Computed values

r²SCAN gives an In dopant on a Hf site next to the Li interstitial (In_Hf–Liᵢ) in monoclinic HfO₂ (q = 0) a q_Bader(O) for one atom 3.2 Å from the defect center of -1.34 e, an average net Bader charge of 2 hafnium atoms at a distance of 3.4 Å from the defect centre of 2.64 e, a q_Bader(O) for one atom 3.6 Å from the defect center of -1.36 e, a q_Bader(Hf) for one atom 3.7 Å from the defect center of 2.62 e, a q_Bader(O) for one atom 5.4 Å from the defect center of -1.35 e and a q_Bader(O) for one atom 5.7 Å from the defect center of -1.35 e.
r²SCAN on r²SCAN+rVV10 geometries predicts that an O atom (in C7H9O3Ru; bonded to O and C; one of 2 alike) of the adsorbed product of the step O-Ru(EtCp)* + O3 → O-Ru(EtCpO3)* (earlier: Ru(EtCp)(dmpd) binds at O-H and loses dmpd as Hdmpd; dmpd = 2,4-dimethylpentadienyl) on SiO₂(101) (α-cristobalite, single SiOH: 4.9 nm⁻²) (at a coverage of 0.61/nm²) (remark: the product may have lower forms; less sure, as electrons probably drifted into a level that the hole pulls down) has a Bader charge on O in the core-hole state, including the charge of the hole of -0.29 e and a Bader electrons gained by the adsorbate upon core-hole creation (overestimates the charge transfer) of 0.13.
r²SCAN gives a Cl dopant on an O site next to a Mg dopant on a Zr site (Cl_O–Mg_Zr) in monoclinic ZrO₂ (charge +3, on the O site with 3 Zr at 2.05 to 2.16 Å, atom: O with 1 Cl at 1.65 Å, 1 Mg at 2.18 Å and 2 Zr at 2.28 to 2.72 Å, 1.7 Å from the defect) a ground-state Bader charge of O of -0.95 e and a change in O Bader charge relative to the perfect crystal of 0.35 e.
r²SCAN on r²SCAN+rVV10 geometries gives a surface O atom (bonded to 3 La, and to Al of the adsorbate; 0.3 Å below the adsorbate-free surface's top heavy atom; one of 2 alike) beside the adsorbed product of the step O-H* + O-AlEt2* → (O)2AlEt* + C2H6 (earlier: AlEt3 monomer binds at O-H and loses Et as C2H6) on La₂O₃(0001) (hexagonal, hydroxylated, 10.0 OH/nm²) (at a coverage of 0.83/nm²) (remark: one of several forms of this termination; the surface is metastable, as it has a lower form; the product may have lower forms; a little less sure, as it converged slowly) a Bader charge on O in the core-hole state, including the charge of the hole of -0.89 e.